First-principles data

DFT-HSE06 predicts that tetragonal P42/nmc ZrO2 with Zn and W substituting 3.12% and 3.12% of the cations, respectively (relaxed lattice parameters and positions (zero stress), one Zr30ZnWO64 SQS, no configurational averaging) (remark: not checked against measurements; the tetragonal cell is distorted, and is tetragonal only on average) has a theoretical electronic band gap (counting any defect levels) of 4.71 eV.
HSE06 on r²SCAN+rVV10 geometries gives Yb-doped wurtzite GaN with Yb on 4.17% of cation sites (relaxed lattice parameters and positions (zero stress), one Ga46Yb2N48 SQS, no configurational averaging) (remark: this method missed its lab check; 4f levels left out) a theoretical electronic band gap (counting any defect levels) of 3.28 eV.